LAK on r2SCAN geometries predicts that aluminum-doped silicon (Fd-3m) with a substitutional dopant concentration of 2.3×10²⁰ cm⁻³ (0.463 at.%) (periodic array of neutral dopants, at the undoped r2SCAN lattice, no spin-orbit coupling) (remark: not checked against measurements) has a shift of the valence band edge on doping (aligned at the host's cores) of 0.056 eV, a spectral weight kept by the valence band edge of 94 %, a share of the valence band edge on Al of 1.8 %, a shift of the conduction band edge on doping (aligned at the host's cores) of 0.017 eV, a spectral weight kept by the conduction band edge of 99 % and a share of the conduction band edge on Al of 0.3 %.
LAK on r2SCAN geometries predicts that 3C-SiC:Ga (F-43m, [Ga] = 3.0×10²¹ cm⁻³, 6.25% of Si sites) (periodic array of neutral dopants, at the undoped r2SCAN lattice, no spin-orbit coupling) (remark: not checked against measurements) has a shift of the valence band edge on doping (aligned at the host's cores) of 0.213 eV, a spectral weight kept by the valence band edge of 86 %, a share of the valence band edge on Ga of 6.5 %, a shift of the conduction band edge on doping (aligned at the host's cores) of 0.195 eV, a spectral weight kept by the conduction band edge of 97 % and a share of the conduction band edge on Ga of 4.3 %.